{"compound": "TaAl₅C₄Si₂", "space_group": "P3̄m1, #164", "method": "PET-OMat-S (machine-learned potential)", "bulk modulus B [GPa]": 126}